Calculated properties

compound, symmetry, system, method, calculated bandgap [eV]
Ca4ZnSe5, I-4m2, -, PBEsol+U, 2.0
In7P2As2Sb3, R3m, "+2.4% uniaxial strain along [0001], other dimensions held", rev-vdW-DF2, 0.0
rhombohedral SrCaPt₃Zn, "R3m, no. 160", at 10 GPa, AM05, 0.0
wurtz-stannite MgCu₂SiSe₄, -, -2.4% [010] uniaxial strain, HISS+SOC, 2.6
orthorhombic MgZnS₂, "Pmc2₁, no. 26", -, HSE06, 3.9
cubic Ba₂HfPdO₆, "Fm3̄m, no. 225", -, HSE06, 2.9
MgHfAg4, Cmmm, -, HSE06, 0.0
K2NiF4-type Ba₂ZrO₄, -, +2% [100] uniaxial strain, DD-RSH-CAM, 5.7